Simulation summary

Formula	Symmetry	System	Theory	Result	measured
hcp Nb	-	-	DFT-LDA	density 8.809 g/cm³; mean distance to the nearest neighbour 2.799 Å; lattice constant a 2.799 Å; lattice constant c 5.164 Å; mean distance from the Nb site to its 12 nearest neighbours 2.922 Å	Nb (bc cubic, Im-3m): density 8.57 g/cm³ (293 K)
PdCoFe₂	P4mm	-	DFT (PBEsol)	density 9.527 g/cm³; mean distance to the nearest neighbour 2.491 Å; lattice constant a 2.692 Å; lattice constant c 20.00 Å; mean distance from the Pd site to its 14 nearest neighbours 2.777 Å	-
NbTiZr₂N₄	Pmmm	-	DFT (PBEsol)	density 7.216 g/cm³; mean distance to the nearest neighbour 2.199 Å; lattice constant a 3.129 Å; lattice constant b 4.432 Å; lattice constant c 6.293 Å; mean distance from the Zr site to its 6 nearest neighbours 2.218 Å	-
InTi	P-6m2	-	DFT (PBE)	density 6.700 g/cm³; mean distance to the nearest neighbour 3.013 Å; lattice constant a 3.099 Å; lattice constant c 4.848 Å; shortest distance from In to another atom 3.013 Å	-
W2Se3Te	P-3m1	P-3m1 order with 6% unlike pairs	PBE+D3(BJ)	density 9.690 g/cm³; mean distance to the nearest neighbour 2.571 Å; lattice constant a 3.333 Å; lattice constant c 26.08 Å	-
MoVN2	Pmm2	-	DFT (PBE)	density 7.715 g/cm³; mean distance to the nearest neighbour 2.112 Å; lattice constant a 2.742 Å; lattice constant b 2.820 Å; lattice constant c 4.867 Å; mean distance from the Mo site to its 6 nearest neighbours 2.149 Å	-
Ag2CuO2	R-3m	-	DFT (PBE)	density 8.279 g/cm³; mean distance to the nearest neighbour 2.219 Å; lattice constant a 3.011 Å; lattice constant c 23.85 Å; mean distance from the Cu site to its 6 nearest neighbours 2.043 Å	-
ZrWS3Se	P3m1	-	rev-vdW-DF2	density 6.055 g/cm³; mean distance to the nearest neighbour 2.518 Å; lattice constant a 3.390 Å; lattice constant c 12.41 Å; mean distance from the Zr site to its 6 nearest neighbours 2.542 Å	-
Na₂H₂SbCl	Pm	P = 3 GPa	DFT (PBE)	density 3.027 g/cm³; mean distance to the nearest neighbour 2.128 Å; shortest distance from Na to its first shell of neighbours 2.289 Å; longest distance from Na to its first shell of neighbours 3.182 Å; change in volume -19.55 %	-
Ga₂Zn	Fm-3m	-	DFT (PBEsol)	density 6.370 g/cm³; mean distance to the nearest neighbour 2.588 Å; lattice constant a 5.978 Å; mean distance from the Zn site to its 8 nearest neighbours 2.588 Å	-
Cu₈O₂SeS	F-43m	(001) in-plane biaxial strain of -3%	DFT (PBEsol)	density 5.562 g/cm³; mean distance to the nearest neighbour 1.888 Å; shortest distance from O to its first shell of neighbours 1.808 Å; longest distance from O to its first shell of neighbours 1.860 Å; strain normal to the (001) plane 5.563 %	-
Cd₅MgS₆	Cm	-	DFT (PBE)	density 4.221 g/cm³; mean distance to the nearest neighbour 2.533 Å; lattice constant a 15.36 Å; lattice constant b 4.173 Å; lattice constant c 9.902 Å; β of the conventional cell 105.2 °	-
Al₃TiN₄	P-43m	-	DFT (PBEsol)	density 3.519 g/cm³; mean distance to the nearest neighbour 1.914 Å; lattice constant a 4.435 Å; mean distance from the Ti site to its 4 nearest neighbours 1.957 Å	-
PbSiC₂	P3m1	-	DFT (PBEsol)	density 7.719 g/cm³; mean distance to the nearest neighbour 1.973 Å; lattice constant a 3.375 Å; lattice constant c 5.655 Å; mean distance from the Pb site to its 4 nearest neighbours 2.205 Å	-
HgY	R-3m	-	r2SCAN meta-GGA	density 8.630 g/cm³; mean distance to the nearest neighbour 3.123 Å; lattice constant a 3.807 Å; lattice constant c 13.31 Å; shortest distance from Hg to another atom 3.123 Å	-
NaYbTe2	R-3m	-	DFT (PBE)	density 5.993 g/cm³; mean distance to the nearest neighbour 3.106 Å; lattice constant a 4.369 Å; lattice constant c 22.69 Å; mean distance from the Te site to its 6 nearest neighbours 3.155 Å	-
ZnSn₂Pb₃Se₆	P4mm	-	r2SCAN meta-GGA	density 7.023 g/cm³; mean distance to the nearest neighbour 2.782 Å; lattice constant a 4.285 Å; lattice constant c 18.00 Å; mean distance from the Se site to its first shell of neighbours 2.986 Å	-
WAsBr	P3m1	-	PBE+D3(BJ)	density 9.646 g/cm³; mean distance to the nearest neighbour 2.595 Å; lattice constant a 3.195 Å; lattice constant c 26.39 Å	-
GeHf₂N₄	Pm	-	DFT (PBEsol)	density 7.851 g/cm³; mean distance to the nearest neighbour 1.944 Å; lattice constant a 8.075 Å; lattice constant b 3.353 Å; lattice constant c 8.508 Å; β of the conventional cell 116.9 °	-
Be₄HgSSe₄	Imm2	-	DFT (PBEsol)	density 5.305 g/cm³; mean distance to the nearest neighbour 2.236 Å; lattice constant a 3.669 Å; lattice constant b 3.696 Å; lattice constant c 26.99 Å; mean distance from the Hg site to its 4 nearest neighbours 2.568 Å	-
ZrI₅	Cmcm	-	PBE+D3(BJ)	density 5.477 g/cm³; mean distance to the nearest neighbour 3.017 Å; lattice constant a 3.863 Å; lattice constant b 13.60 Å; lattice constant c 16.76 Å; mean distance from the I site to its first shell of neighbours 3.375 Å	-
cubic SnK₂Cl₆	Fm-3m	-	DFT (PBEsol)	density 2.788 g/cm³; mean distance to the nearest neighbour 2.675 Å; lattice constant a 9.919 Å; shortest distance from Sn to another atom 2.438 Å	density 2.71 g/cm³ (cubic), a = 10 Å (cubic)
Zr₂SrBaO₆	Pmm2	-	DFT (PBEsol)	density 5.789 g/cm³; mean distance to the nearest neighbour 2.216 Å; lattice constant a 4.160 Å; lattice constant b 8.315 Å; lattice constant c 4.174 Å; mean distance from the Sr site to its 4 nearest neighbours 2.740 Å	-
SnC	P6₃mc	-	DFT (PBEsol)	density 6.816 g/cm³; mean distance to the nearest neighbour 2.178 Å; lattice constant a 3.556 Å; lattice constant c 11.63 Å; mean distance from the Sn site to its 4 nearest neighbours 2.179 Å	-